Simulation summary

| Compound | Space group | Theory | Result |
|---|---|---|---|
| KCl₃ (potassium trichloride) | Pbca | r2SCAN+rVV10 | position of the hole polaron level relative to the valence band edge 1.96 eV; STH binding energy 0.68 eV; hole hopping activation energy Ea 0.05 eV |
| RbPmF₄ | P4/mmm | r2SCAN | position of the hole polaron level relative to the valence band edge 4.31 eV; STH binding energy 1.61 eV |
| scotlandite (lead sulfite) | - | r2SCAN | position of the hole polaron level relative to the valence band edge 2.19 eV; STH binding energy 0.73 eV |
| Na₄P₄O₈N₄H₄·2H₂O | C2/c | r2SCAN | position of the hole polaron level relative to the valence band edge 1.87 eV; STH binding energy 0.72 eV |
| LiPbP3O9 | P-1 | r2SCAN | position of the hole polaron level relative to the valence band edge 1.70 eV; STH binding energy 0.65 eV |
| double perovskite Cs₂NaYBr₆ | - | r2SCAN | position of the hole polaron level relative to the valence band edge 2.49 eV; STH binding energy 0.84 eV |
| Ba(BrO₃)₂·H₂O | C2/c | r2SCAN | position of the hole polaron level relative to the valence band edge 2.25 eV; STH binding energy 0.89 eV |
| Sr₄Ca₂Se₃Cl₆ | C2/m | r2SCAN+rVV10 | position of the hole polaron level relative to the valence band edge 1.63 eV; STH binding energy 0.47 eV; hole hopping activation energy Ea 0.12 eV |
| BaSb₂F₁₂ (barium hexafluoroantimonate) | P1̄ | r2SCAN+rVV10 | position of the hole polaron level relative to the valence band edge 4.25 eV; STH binding energy 1.55 eV |
| TlBi₂Cl₇ | P1̄ | r2SCAN+rVV10 | position of the hole polaron level relative to the valence band edge 1.96 eV; STH binding energy 0.66 eV; hole hopping activation energy Ea 0.39 eV |
| RbHoO₂ | R3̄m | r2SCAN | position of the hole polaron level relative to the valence band edge 1.31 eV; STH binding energy 0.47 eV |
| LiPbCl₃ | R3c | r2SCAN+rVV10 | position of the hole polaron level relative to the valence band edge 1.50 eV; STH binding energy 0.59 eV |
| PbAl(OH)2F3 | P-1 | r2SCAN+rVV10 | position of the hole polaron level relative to the valence band edge 2.58 eV; STH binding energy 0.78 eV; hole hopping activation energy Ea 0.30 eV |
| Mg₇(HPO₄)₄(PO₄)₂ | P1̄ | r2SCAN | position of the hole polaron level relative to the valence band edge 2.61 eV; STH binding energy 1.08 eV |
| B₂S₂O₉ | C2 | r2SCAN+rVV10 | position of the hole polaron level relative to the valence band edge 2.94 eV; STH binding energy 1.16 eV |
| Y₆MoO₁₂ | R3̄ | r2SCAN | position of the hole polaron level relative to the valence band edge 1.95 eV; STH binding energy 0.72 eV |
| Bi₂P₄O₁₃ | C2/c | r2SCAN | position of the hole polaron level relative to the valence band edge 2.38 eV; STH binding energy 0.93 eV |
| PbTaF7 | P21/m | r2SCAN | position of the hole polaron level relative to the valence band edge 3.64 eV; STH binding energy 1.15 eV |
| elpasolite cesium sodium yttrium fluoride | Fm3̄m | r2SCAN | position of the hole polaron level relative to the valence band edge 4.59 eV; STH binding energy 1.71 eV |
| Li₃OCl (lithium oxychloride) | Pm3̄m | r2SCAN | position of the hole polaron level relative to the valence band edge 2.15 eV; STH binding energy 0.79 eV |
| MgTeF₆ | R3̄ | r2SCAN | position of the hole polaron level relative to the valence band edge 3.49 eV; STH binding energy 1.67 eV |
| LiErO2 | I41/amd | r2SCAN | position of the hole polaron level relative to the valence band edge 1.55 eV; STH binding energy 0.39 eV |
| Na2MgCl4 | Pbam | r2SCAN | position of the hole polaron level relative to the valence band edge 2.95 eV; STH binding energy 1.03 eV |
| Al₂SiO₅ | Pnnm | r2SCAN | position of the hole polaron level relative to the valence band edge 2.71 eV; STH binding energy 1.17 eV |